Q: What does optB88-vdW//rev-vdW-DF2 give for the reaction HCOOH* → COOH* + H* on Mo(321) precovered with 3.6 N(CH3)2 per nm² (1.11 nm² cell) (remark: the same calculation in rev-vdW-DF2 missed its lab check on clean surfaces' barriers; any barrier to entering the layer is left out)?
A: The energy of the transition state relative to the gas-phase reactant is -1.26 eV.

Task: estimate the r²SCAN+rVV10//rev-vdW-DF2 result for the reaction Ru(CH2CHCHCH2)(PhEt)* → Ru(cyclo[C(CH2CH2)CHCHCHCHCH])(CH2CHCHCH2)* + H* on Ru(10-15) precovered with 11.8 H per nm² (1.69 nm² cell, PhEt: ethylbenzene) (remark: the same calculation in rev-vdW-DF2 missed its lab check on clean surfaces' barriers).
Answer: energy of the transition state relative to the gas-phase reactant -2.39 eV

Q: What does r²SCAN+rVV10//rev-vdW-DF2 give for H loss from adsorbed NH3 to give NH2* and H* on Ir(111) after preadsorption of 1.9 C5H5 per nm² (1.61 nm² surface supercell) (remark: the same calculation in rev-vdW-DF2 missed its lab check on clean surfaces' barriers; the layer has a lower arrangement that the search missed; any barrier to entering the layer is left out)?
A: The energy of the transition state relative to the gas-phase reactant is 0.11 eV.